Simulation summary

1. Mn at the Rh(111)/TaN(0001) coincidence interface with N-terminated WC-type TaN, solute on an Rh site 0.8 Å from the interface, one per 1.00 nm², 16:13 cell match, 13.9° rotation, TaN strain 1.5% and 1.5%: r2SCAN (remark: not checked against measurements; an idealized interface, with no sites tried inside the TaN) segregation energy from a substitutional site in bulk Rh (negative if bound) -0.56 eV
2. Sn solute atom in the Σ7 (321)/[-111] symmetric tilt GB in face-centred cubic Rh, Rh-site substitution at the loosest site, GB area per solute 0.81 nm²: r2SCAN (remark: this method missed its lab check) segregation energy from a substitutional site in bulk Rh (negative if bound) -0.28 eV